DFT results

Formula  System  Functional  Remark  Result
S_Cu substitutional defect at the Σ5 (310)[001] symmetric tilt GB in CuAl2 (θ)  one solute per 0.91 nm² of boundary area  r2SCAN  not checked against measurements; the solute relaxes over 1 Å off that site  segregation energy from a substitutional site in bulk CuAl2 (negative if bound) (most stable site) -0.69 eV
Cu substituting for Al at the metastable form of the coincidence interface of Al-terminated θ-CuAl2(001) with N-terminated WC-type TaN(0001)  1.08 nm² per antisite atom, 3:15 surface unit cells, rotation angle 15°, misfit strains of 0.1% and -3.7% taken up by TaN  r2SCAN  not checked against measurements; an idealized interface, with no sites tried inside the TaN; the clean interface may be only metastable; a lower structure may exist  segregation energy from a substitutional site in bulk CuAl2 (negative if bound) (most stable site) -0.82 eV
S substituting for Al at the coincidence interface of Al-terminated θ-CuAl2(001) with Ti(0001)  substituting for Al 0.5 Å from the interface plane, towards the Ti, one solute atom per 1.08 nm², matched at 3:15 surface cells, rotated by 15°, Ti strained by 0.1% and -3.6%  r2SCAN  not checked against measurements; an idealized interface, with no sites tried inside the Ti; the partner has distorted; a lower, rearranged form isn't counted; the host has moments that may be an artifact; the interface was relaxed in a higher electronic state; the solute relaxes over 1 Å off that site  segregation energy from a substitutional site in bulk CuAl2 (negative if bound) -1.77 eV
Cl substituting for Cu at the coincidence interface of Al-terminated θ-CuAl2(001) with TiN(001)  solute at an Cu site, 1.3 Å from the interface plane, 0.72 nm² of interface per solute atom, matching 1:4 surface unit cells, rotated 0°, TiN at 0.3% and 0.3% strain  r2SCAN  not checked against measurements; an idealized interface, with no sites tried inside the TiN; the solute relaxes over 1 Å off that site  segregation energy from a substitutional site in bulk CuAl2 (negative if bound) -1.04 eV